DFT results

Crystal, System, Theory, Remark, Si IAO charge (ground state) [e]
SiO2 on Si(001) (model 4), "Si atom (bonded to 3 Si at 2.37 to 2.44 Å; 0.0 Å from the defect's centre; 0.8 Å into the Si from the interface) at a Si dangling bond (backed by three Si, a model of the Pb1 centre) (charge 0; spin moment 1 μB; 0.8 Å into the Si from the interface) in a stack", hybrid DFT (HSE06), one small model of the interface, -0.09
SiO2 on the polar planes of SiC (4H polytype), Si atom (bonded to 4 O at 1.61 to 1.62 Å; 4.2 Å from the defect's centre; 5.1 Å into the amorphous SiO2 from the interface at the C face (000-1) of 4H-SiC) at interstitial H (charge +1; 3.8 Å into the amorphous SiO2 from the interface at the Si face (0001) of 4H-SiC) in a stack, hybrid DFT (HSE06), one small model of the interface; a bond of the stack has broken, 1.87